Computed values

DD-RSH-CAM predicts that a neutral As-on-Ga antisite (site 2 of 3) in Ga3P2As (Cc) (36-atom cell) (remark: doubtful) has a calculated widest gap in the density of states around EF of 0.838 eV.